First-principles data

trigonal C1 Si3 (space group P3m1, No. 156) was studied in r2SCAN, where its electronic DOS in a window of about ±0.4 eV centered on the Fermi energy equals 0.187 states/eV per atom.
orthorhombic Cd1 Co1 O2 (space group Pmmm, No. 47) was studied in PBE (remark: doubtful), where its electronic DOS in a window of about ±0.4 eV centered on the Fermi energy equals 0.495 states/eV per atom.